monoclinic HfZrO₄(102) [ferroelectric hafnia (210)] on top of CaPdF₆(01-12) by r²SCAN+rVV10 with HSE06 band edges → VBM of HfZrO₄ relative to CaPdF₆ 2.01 eV, CBM of HfZrO₄ relative to CaPdF₆ 3.29 eV
rhombohedral LaAlO₃(11-20) on top of PbSe(110) by r²SCAN+rVV10 with HSE06 band edges → VBM of LaAlO₃ relative to PbSe -2.64 eV
Ia-3 In2O3(100) on Pnna GeAsSe(001) by r²SCAN+rVV10 with HSE06 band edges → VBM of In₂O₃ relative to GeAsSe -1.71 eV, CBM of In₂O₃ relative to GeAsSe -1.38 eV
Ga₂Se₃(010) on top of Mg₂Si(110) by r²SCAN+rVV10 with HSE06 band edges → VBM of Ga₂Se₃ relative to Mg₂Si -1.07 eV, CBM of Ga₂Se₃ relative to Mg₂Si 0.44 eV
SmSF(001) on top of KMgF₃(100) by r²SCAN+rVV10 with HSE06 band edges (remark: 4f levels left out) → VBM of SmSF relative to KMgF₃ 2.09 eV, CBM of SmSF relative to KMgF₃ -5.67 eV
I-42d MgGeAs2(100) on F-43m BeSe(100) by r²SCAN+rVV10 with HSE06 band edges → VBM of MgGeAs₂ relative to BeSe 0.48 eV, CBM of MgGeAs₂ relative to BeSe -1.34 eV
Pnma SrCaSi(100) on Fm-3m ScN(100) by r²SCAN+rVV10 with HSE06 band edges → VBM of SrCaSi relative to ScN 0.82 eV, CBM of SrCaSi relative to ScN 0.74 eV
Lu₂O₃(100) on top of AgTaF₆(001) by r²SCAN+rVV10 with HSE06 band edges → VBM of Lu₂O₃ relative to AgTaF₆ 1.37 eV, CBM of Lu₂O₃ relative to AgTaF₆ 1.89 eV
Ge₂As₂Te₅(0001) on top of Y₂Ge₂O₇(100) by r²SCAN+rVV10 with HSE06 band edges → VBM of Ge₂As₂Te₅ relative to Y₂Ge₂O₇ 4.33 eV, CBM of Ge₂As₂Te₅ relative to Y₂Ge₂O₇ -1.04 eV
I-42d CdSnP2(101) on P3121 Te(10-10) by r²SCAN+rVV10 with HSE06 band edges → VBM of CdSnP₂ relative to Te -0.83 eV, CBM of CdSnP₂ relative to Te -0.04 eV
P-3m1 SrZn2As2(10-11) on Fm-3m CaSe(100) by r²SCAN+rVV10 with HSE06 band edges → VBM of SrZn₂As₂ relative to CaSe 1.53 eV, CBM of SrZn₂As₂ relative to CaSe -0.22 eV
LaYO₃(110) on top of Cs₂PtC₂(10-10) by r²SCAN+rVV10 with HSE06 band edges → VBM of LaYO₃ relative to Cs₂PtC₂ -2.47 eV, CBM of LaYO₃ relative to Cs₂PtC₂ 2.37 eV